Simulation summary

## unsupported (101) nanosheet comprising 8 cationic layers of orthorhombic Pca21-Hf0.5Zr0.5O2, polar axis [001], Hf planes alternating with Zr planes, O → 2 F substitution at a coverage of 1 per 37 Å² on each surface
HSE06 on r2SCAN+rVV10 geometries results
remark: not checked against measurements
bulk energy difference ΔE, parent phase minus monoclinic (P21/c) phase: 66.5 meV per cation

## vacuum-separated HfO2 (110) slab containing 6 cation planes and constructed from the tetragonal structure (space group P42/nmc), 1 adsorbed HCl per face per 26 Å² surface unit cell, indices based on a 3.6 × 3.6 × 5.2 Å unit cell
LDA on r2SCAN+rVV10 geometries results
remark: not checked against measurements
bulk energy difference ΔE, parent phase minus monoclinic (P21/c) phase: 114.6 meV per cation

## unsupported (001) nanosheet comprising 6 cationic layers of orthorhombic Pca21-ZrO2, polar axis: c, cell: 1x2 (53 Å²), positive face: F⁻ added, negative face: F replaces O, 3 of each per cell
PBEsol on r2SCAN+rVV10 geometries results
remark: not checked against measurements
bulk energy difference ΔE, parent phase minus monoclinic (P21/c) phase: 52.3 meV per cation
electron potential energy in vacuum outside the positive polar surface minus that outside the negative one: -0.30 eV